Computed values

amorphous SiO2 with 4.1 OH per nm², trihydrido(trimethylamine)aluminium adsorbed, 1.45 nm² cell | r2SCAN+rVV10 (remark: one patch of a glass that a learned potential made; the slab has a lower form) | dipole moment change per cell upon adsorption (positive end outward = positive) -0.08 e Å | ZPVE contribution to the adsorption energy 0.07 eV | ΔS_ads (harmonic, 250 °C, 1 bar) -165 J/(mol K)
monoclinic HfO2(001) (aminated, bridging NH2: 3.8 nm⁻², bridging OH: 3.8 nm⁻²), tetrakis(dimethylamido)hafnium adsorbed, in-plane cell area 1.06 nm² | r2SCAN+rVV10 (remark: crowded by its periodic images; the slab has a lower form) | dipole moment change per cell upon adsorption (positive end outward = positive) -0.02 e Å | ZPVE contribution to the adsorption energy 0.17 eV | ΔS_ads (harmonic, 250 °C, 1 bar) -307 J/(mol K)